Computed values

According to r²SCAN, Fe4Ir2GaSi (P-4m2) has a transverse speed of sound in a polycrystal of 2.262 km/s and an elastic Debye temperature of 326.4 K. At the GGA-PBEsol level, InAl2P2Sb (Cm) shows a transverse speed of sound in a polycrystal of 2.964 km/s and an elastic Debye temperature of 338.2 K.